Ba4AuZn in P4/mmm was studied in PBEsol, where its bulk elastic modulus equals 18 GPa. Rb₂Ca₂SbBi in #99 (under uniaxial strain of +3% in the [100] direction, other dimensions fixed) was studied in r2SCAN, where its low-frequency dielectric constant equals 12. TiAuAl₂ in #123 was studied in PBEsol, where its volume per atom equals 16 Å3/atom. Within HSE06, half-Heusler YPdSb ((001)-plane biaxial strain: -3.6%, cell clamped out of plane) is found to have a calculated band gap Eg of 0.4 eV. NaAg₂BiBr₄Cl₂ in #1 was studied in TM (remark: doubtful: it includes the strain energy of another functional's geometry), where its enthalpy of formation equals -0.9 eV per atom. Within LDA, NiAu₃ in #139 is found to have a density of states N(E) averaged over approximately EF ± 0.2 eV of 0.522 states/eV per atom and a ⟨vF⟩ of 6.026 10⁵ m/s. Within optPBE-vdW, TaNbNi₄Al₆ in #139 is found to have an enthalpy of formation of -0.5 eV per atom. Within HSE06, K₃Ta₂BiO₉ in #164 ((0001) plane strained biaxially by +1.5%) is found to have a calculated min. direct gap of 3.203 eV, a strain energy of 6.138 meV/atom and a direction-averaged in-plane stress σip (positive for tension) of 4.925 GPa.